DFT results

| Compound | Symmetry | System | Method | Result |
|---|---|---|---|---|
| RhAsS | Pmn21 | temperature: 300 | DFT (r2SCAN) | lattice thermal conductivity along the most conductive direction at 300 K (BTE, r2SCAN) 44.63 W/(m·K); smallest principal value of the lattice thermal conductivity tensor at 300 K from the Boltzmann transport equation with r²SCAN 31.43 W/(m·K); κL anisotropy (max/min) at 300 K from the r²SCAN phonon BTE 1.42; isotropic average of the lattice thermal conductivity tensor at 300 K without isotopic disorder (phonon Boltzmann equation, r2SCAN meta-GGA) 36.84 W/(m·K); mean relative spectral width of the phonon modes at 300 K from Boltzmann transport theory at the r²SCAN level 0.3 %; proportion of κL due to wave-like phonon tunnelling at 300 K (Boltzmann equation, r2SCAN) 0.0 % |
| wurtzite-derived Zn3WN4 | - | temperature: 300 | DFT (r2SCAN) | lattice thermal conductivity along the most conductive direction at 300 K (BTE, r2SCAN) 40.35 W/(m·K); isotropic average of the lattice thermal conductivity tensor at 300 K without isotopic disorder (phonon Boltzmann equation, r2SCAN meta-GGA) 42.15 W/(m·K); four-phonon scattering rate of heat-carrying phonons normalized to their total rate at 300 K (Boltzmann equation, r2SCAN functional) 8 %; phonon mean-free-path at a normalised accumulated thermal conductivity of 0.5 at 300 K (Peierls–Boltzmann equation, r²SCAN) 200.7 nm |